DFT results

We ran HSE on a substitutional germanium impurity at the hafnium site (Ge_{Hf}) in HfSiO4 (I4_1/amd, #141) (charge -1, spin 1/2, about C2v symmetry, nucleus: Hf with 8 O at 2.10 to 2.26 Å, 6.59 Å from the atom with the most spin, mean of 4 alike) (remark: this charge is never the stable one; the isotropic part lacks core polarization) and found that its isotropic ¹⁷⁷Hf hyperfine coupling a is 3.03 MHz and its axial ¹⁷⁷Hf hyperfine coupling b (A∥ = a + 2b) is 0.20 MHz. When the close-packed B-type step (triangular microfacet) on the N-terminated (111) surface of TiN (Fm-3m, #225) (stepped (553) surface, 11.2 Å terraces separated by unreconstructed monolayer-high steps, edge termination favored by PBEsol at the middle of the chemical potential range, least coordinated site N with 3 neighbors, 0.67 N atoms per period short of the bulk-plus-terrace count) is calculated with RPBE on rescaled PBEsol geometries (remark: such dipoles came out smaller than the few measured ones), the step dipole moment per period (positive if it lowers the work function) is 1.583 D.